We ran RPBE on rescaled r2SCAN geometries on the Al-Cl pair (Al on Mo's site and Cl on Mo's site) in Mo in Im-3m (108-site supercell, 4.15 Å apart, on lattice sites 4.46 Å apart, sharing 2 host neighbours) (remark: the same calculation in r2SCAN missed its lab check on indium's pairs in Cu and Ag; may not be converged with the k-mesh) and found that its binding energy E$_{b}$ (positive values indicate an attractive interaction) is 0.015 eV.

When cobalt atoms randomly occupying nickel lattice sites in NiSi$_{2}$ in #225 (2.9 per 100 lattice sites, or 9% of the Ni sites, atoms at rest, averaged over directions) is calculated with r2SCAN + Kubo-Greenwood on PBEsol geometries (remark: over 15% unsure, as the sampled cells differ; the extrapolation to zero broadening is over 20% unsure; may be somewhat high, as the method gives the perfect crystal a resistivity too), the ρ$_{0}$ is 5.7 μΩ cm and the residual resistivity per unit defect concentration is 2.0 μΩ cm per % of sites.

We ran r2SCAN+rVV10 on rescaled r2SCAN geometries on the V_Mo–Ar complex in MoN in #62 (Ar next to 6 N and 8 Mo) (remark: not checked against measurements; the small cell strains the interstitial, raising its energy) and found that its E$_{b}$ of interstitial Ar to the vacancy (no ZPE, E$_{b}$ > 0 for attraction) is 5.58 eV and its Ar–vacancy binding energy (relative to interstitial Ar, positive for attraction, with r2SCAN ZPE correction) is 5.58 eV.

When a near-interfacial C_i defect in the SiO$_{2}$-on-4H-SiC(11$\bar{2}$0) structure (1.3 Å into the amorphous SiO2 from interface 2, bonded to 1 C + 1 H + 1 O + 1 Si at charge +2, bonded to 1 O + 2 Si at charge -2, Fermi level at the VBM of 4H-SiC, against graphite) is calculated with HSE (remark: one site in one model; includes a wider rearrangement of the stack; not checked against measurements), the formation energy for a defect charge of -1 is 7.45 eV and the formation energy for a defect charge of -2 is 11.27 eV.

When a Ga atom (bonded to 4 O at 1.83 to 1.87 Å) (the 3rd highest in coupling of 3 such) in amorphous In-Ga-Zn oxide (In:Ga:Zn = 1:4:1) (defect-free, quenched sample 6) is calculated with r²SCAN (remark: such values missed their lab check; a learned potential made the glass), the ⁷¹Ga NMR quadrupolar coupling parameter C_Q is -18.5 MHz and the η (EFG) is 0.72.

We ran PBEsol on r2SCAN geometries on Ti$_\text{Ru}$ in Ru$_{2}$Al$_{3}$ in #139 (remark: not checked against measurements) and found that its solution energy of Ti relative to bulk Ti and bulk Ru is 0.87 eV.

When SiHCl$_{3}$* → SiHCl$_{2}$* + Cl* on the Ni-terminated δ-Ni$_{2}$Si(100) surface (b < a < c setting) with 13.4 Si/nm² preadsorbed (1.05 nm² cell) is calculated with rev-vdW-DF2, the Si-Cl separation at the saddle point for the dissociating bond is 2.15 Å, the absolute value of the transition-state imaginary frequency, frozen slab is 77 cm^-1, the net adsorbate charge at the transition state from Bader analysis is -0.28 e and the ZPE correction to E$_{a}$,fwd is -0.01 eV.

When an N atom (bonded to C and Mo; one of 2 alike) of intact adsorbed Mo(NtBu)2(NMe2)2 on HfO$_{2}$($\bar{1}$11) (monoclinic, hydroxylated, 2.3 terminal OH nm⁻² + 2.3 bridging OH nm⁻²) (coverage 0.57 per nm²) is calculated with r2SCAN ΔSCF on r2SCAN+rVV10 geometries (remark: not checked against measurements), the core-level N 1s binding-energy shift (relative to N bonded to C and Mo in gaseous Mo(NtBu)2(NMe2)2) is 0.00 eV, the initial-state part of the N 1s shift (relative to N bonded to C and Mo in gaseous Mo(NtBu)2(NMe2)2) is 0.85 eV and the final-state (screening) part of the N 1s shift (relative to N bonded to C and Mo in gaseous Mo(NtBu)2(NMe2)2) is -0.85 eV.

When the etch step (*N)2(*NH)SiF + HF(g) → (*N)2SiF2···*NH2 (HF adding across the Si-N back bond (to *NH); biaxially strained by +4%) on β-phase Si$_{3}$N$_{4}$ (0001) surface functionalized with NH$_{2}$ at 6.0 groups/nm² and NH at 6.0 groups/nm² (1.62 nm² cell) is calculated with HSE06-D3(BJ)//r2SCAN+rVV10 (remark: not checked against measurements), the E$_{ads}$ = E(surface + reactant) − E(surface) − E(reactant) is -0.76 eV.

We ran r²SCAN on an O atom (bonded to 4 In; 2.56 Å from the defect) at an O vacancy holding one H (charge -1; as H on metal; the missing O was bonded to 3 In and 1 Zn; nearest metals In at 1.6 Å, In at 2.0 Å, Zn at 2.1 Å, In at 2.7 Å and In at 3.4 Å) in amorphous In-Ga-Zn-O (In:Ga:Zn = 5:1:3) (remark: such values missed their lab check; a learned potential made the glass; it may ionize in a larger cell; metals trap two of the electrons, and in HSE06 such forms are almost never as stable as charge +1) and found that its ¹⁷O QCC (C_Q) is -0.64 MHz and its η (EFG) is 0.73.

When the reaction Cu(P(CH3)3)Cp(g) + 1/2 HCOOH(g) → Cu(s) + CpH(g) + P(CH3)3(g) + 1/2 CO2(g) is calculated with ωB97M(2) with measured sublimation enthalpies (remark: the same calculation in ωB97M-V missed its lab check), the ΔH$_{rxn}$(298 K) is 0.21 eV.

When Sn on La's site in hexagonal La2O3 in P-3m1 (net spin 0 μB at charge +1 and 1 μB at charge 0, in a metastable form at charge +1) is calculated with r²SCAN (remark: one charge is never the lowest (negative U); the host also self-traps holes; such values missed their lab check), the full width at half maximum of the emission band at 0 K for hole capture at charge 0 is 0.45 eV.

When a ferroelectric o-phase (Pca21) Hf$_{0.5}$Zr$_{0.5}$O$_{2}$ (001) layer between two grounded W (110) contacts (8 cation planes thick, ordered alloy, bcc W strained to fit the film, abrupt single-domain model, polarization counted from cubic fluorite, with Hf in place of all the outermost cations at its top interface, polarized away from the top interface) is calculated with r2SCAN+rVV10 (remark: not checked against measurements), the change in conduction band offset at the top electrode relative to the stoichiometric interface is -0.06 eV.

We ran CCSD(T)//ωB97X-D3(BJ) on the gas-phase insertion NiCl2 + SiCl2 → Ni(SiCl3)Cl (remark: the same calculation in ωB97M-V missed its lab check on transition metals' reaction enthalpies; a large T1 diagnostic; an atom bridges the metal and another atom in the product) and found that its enthalpy of reaction at 298 K is -172.0 kJ/mol.

When the pre-reaction complex of the gas-phase ligand exchange NbH$_{3}$Cl$_{2}$ + BH$_{3}$ → NbH$_{4}$Cl + BH$_{2}$Cl (singlet) is calculated with ωB97X-D3(BJ), the entropy relative to the separated reactants at 298 K and 1 bar is -147.0 J/(mol K), the Nb···B separation in the additional bonding contact between the reactants is 2.17 Å, the Mayer bond order of the additional Nb–B bond between the two reactants is 0.68, the Nb···H separation in the additional bonding contact between the reactants is 2.01 Å, the Mayer bond order of the additional Nb–H bond between the two reactants is 0.25 and the H···B separation in the additional bonding contact between the reactants is 1.28 Å.

We ran DD-r2SCAN + one-dimensional multiphonon theory with HSE06 coupling on Zr on C's site in C in Fd-3m (net spin 1 μB at charge +1 and 0 μB at charge 0) (remark: from an extrapolated curve; such values missed their lab check badly, and real capture can be far faster) and found that its direct non-radiative multiphonon capture cross-section for holes at 300 K, defect initially in charge state 0 is 1.1e-15 cm².

We ran HSE06-D3(BJ)//r2SCAN+rVV10 on the etch step (*Ge)(*GeH)GeBr2 + HBr(g) → (*Ge)GeBr3 + *GeH2 (HBr breaking the Ge-Ge chain bond; once the site has reacted with 1 HBr) on (110) surface of germanium with every outermost atom terminated by a single hydrogen atom (1.36 nm² cell) (remark: its k-points omit Γ, so the gap may be too wide) and found that its computed E$_{g}$ of the thin slab before reaction, surface states included is 1.83 eV, its HOMO level of the slab before the etch step (E$_{vac}$ = 0) is -5.57 eV and its slab conduction band minimum (CBM) including surface states, relative to vacuum, before reaction is -3.74 eV.

When the reaction Y* + 3 F* + 3 SiBr4(g) → Y vacancy + YBr3(g) + 3 SiFBr3(g) at a top Y atom (originally bonded to 8 F) on YF$_{3}$(010) surface (1.66 nm² cell) is calculated with HSE06-D3(BJ)//r2SCAN+rVV10 (remark: r2SCAN+rVV10 missed its lab check on which materials etch), the overall reaction energy, normalized per atom removed is 4.52 eV.

We ran r²SCAN on interstitial F in non-crystalline In-Ga oxide of metal ratio In:Ga = 1:1 (at a site where it rests at charge -1 as a fluoride ion, with F bonded to Ga at 2.00 Å, Ga at 2.13 Å, In at 2.31 Å, Fermi level at the conduction band minimum, against ½F2) (remark: a learned potential made the glass; not checked against measurements; one site in one model; includes a lasting rearrangement of the glass) and found that its energy of formation for charge state -1 is -3.08 eV.

When gaseous GaH2(OtBu) (name: (tert-butoxo)dihydridogallium) is calculated with binary-encounter-Bethe (BEB) theory on Hartree-Fock orbitals with an ωB97M-V threshold (remark: not checked against measurements), the total cross section for ionization by electron impact at 10 eV is 0.0215 Å².

When the band of the antisymmetric C-H stretch of CH3 bonded to Si (4 modes per cell) at the reacting site after the step O-H* + SiMe3(NEt2) → O-SiMe2(NEt2)* + CH4 on amorphous SiO2 with 4.1 OH per nm² (1.5 nm² cell) is calculated with rev-vdW-DF2 (remark: not checked against measurements; one small patch, and a learned potential made the glass; the product may have lower forms), the IR intensity per cell from the dynamic dipole normal to the surface is 15 km/mol.

We ran r2SCAN+rVV10 on Sb_6 cluster on the clean distorted cubic TaN(100) surface (lowest form found, unreacted with the surface) (remark: this method missed its lab check; the slab's magnetism may be an artefact; a soft, vacancy-free slab, unlike the real crystal) and found that its E$_{b}$ = [n E$_{adatom}$/slab − E$_{cluster}$/slab − (n − 1) E$_{slab}$]/n is 0.39 eV.

We ran ωB97M-V/C-PCM//B3LYP-D4 on the aqueous cleavage of the Si-Si bond of SiF3-SiH(SiH3)2 (a cluster model of silicon) by water (3 further explicit waters, in pure water, associative path) (remark: this method missed its lab check) and found that its ΔG‡ at 25 °C (maximum rise in G from the reactants or any prior minimum) is 94.6 kJ/mol and its common logarithm of the transition-state theory (TST) rate per bond per second in pure water at 25 °C is -3.8.

We ran LDA on r2SCAN+rVV10 geometries on a freestanding Hf$_{0.5}$Zr$_{0.5}$O$_{2}$ membrane with (010) faces and 6 cation layers, derived from the antipolar orthorhombic Pbca polymorph (indexed on a 10.0 × 5.2 × 5.1 Å cell, Hf and Zr in alternate planes, at -3% biaxial strain, bare) (remark: not checked against measurements) and found that its absolute vacuum-level difference between the two surfaces is 0.01 eV.

We ran RPBE on r2SCAN geometries on Co$_\text{Si}$ in Mo$_{3}$Si in #223 and found that its magnetic moment on the Co atom is 0.88 μ_B.

We ran r2SCAN on HSE06 geometries on a pair made of H at an interstitial site and substitutional vanadium on the Si site in 4H-SiC (4H polytype, charge +1, spin 1/2, on the quasi-cubic site of Si, about C1 symmetry, nucleus: Si with 4 C at 1.85 to 1.95 Å and 1 V at 2.58 Å, 2.58 Å from the atom with the most spin) and found that its Voronoi spin population of the atom is 0.010 electrons.

We ran r2SCAN-D4//rev-vdW-DF2 on solid Y(C9H15O2)3(bipy) (C9H15O2 has SMILES CC(C)C(=O)C=C([O-])C(C)C) (molecular crystal, space group P-1, 4 formula units per primitive cell, hypothetical packing copied from the Er analogue) (remark: the same calculation in rev-vdW-DF2 missed its lab check on differences between like compounds) and found that its ΔE$_{sub}$ (static, no vibrations) is 172.2 kJ/mol, its latent heat of sublimation at 298 K, estimated by subtracting 2RT from the static energy is 167.3 kJ/mol and its ΔE$_{disp}$ (D4 part of the static sublimation energy) is 123.6 kJ/mol.

When Pt$_\text{i}$ in GaAs (net spin 1 μB at charge +1 and 0 μB at charge 0) is calculated with HSE (remark: such energies were too low in their lab check), the vertical transition energy for radiative electron capture, initial charge state +1 is 0.86 eV and the vertical absorption energy for exciting a valence band electron to the defect at charge +1 is 0.49 eV.

We ran PBE0-D3(BJ) on r2SCAN+rVV10 geometries on the reaction Ge-O + HCl → Ge-Cl + H-O of one molecule with one Ge-O bond in a-GeO$_{2}$ (at one 1.74 Å bond picked as typical, with the attacked Ge bonded to 4 O, and the leaving O to 2 Ge at an angle of 127° to the bond) (remark: not checked against measurements; a learned potential made the glass) and found that its energy of the pre-reaction complex relative to the gas-phase molecule and the bare glass is -0.40 eV.

We ran ωB97M-V/SMD//B3LYP-D4 with no outer waters on the aqueous conversion of [Sc(SO4)2(H2O)4]⁻ (pentagonal bipyramidal, singlet, ligand bound by 3 sulfuryl O) to [Sc(SO4)2(H2O)3]⁻ (pentagonal bipyramidal, singlet, ligand bound by 4 sulfuryl O) (balanced by liquid water; ligand, in any protonation state: sulfate) (remark: not checked against measurements) and found that its ΔG° at 25 °C is -8.8 kJ/mol.

When GaAs (F-43m) with Ca replacing 3.12% of the Ga atoms (6.9×10²⁰ cm⁻³) (periodic array of neutral dopants, at the undoped r2SCAN lattice, no spin-orbit coupling) is calculated with r²SCAN (remark: the same calculation in HSE06 missed its lab check), the computed band gap change of the undoped host at the same hole concentration in a jellium background is 0.006 eV, the increase in the absorption threshold energy on adding the same number of holes to the undoped host in jellium is 0.422 eV, the m*$_{opt}$ (undoped host + jellium, same hole concentration) is 0.411 mₑ and the unscreened ħω_p (undoped host, same hole concentration in jellium) is 1.52 eV.

We ran r2SCAN+rVV10//rev-vdW-DF2 on the step Ir(CH$_{2}$CHCH$_{2}$)(CO)$_{3}$* + O* → Ir(CH$_{2}$CCH$_{2}$)(CO)$_{3}$* + OH* on Ir(111) with a preadsorbed O coverage of 7.4 nm⁻² (1.61 nm² cell) (remark: the same calculation in rev-vdW-DF2 missed its lab check on clean surfaces' barriers; the barrier may be far too high, as the path may not begin at the reactant's lowest pose; the clean surface was searched harder than the layer; the clean surface's cell may differ in width) and found that its E$_{TS}$(covered) − E$_{TS}$(clean), both relative to the gas phase is 2.10 eV.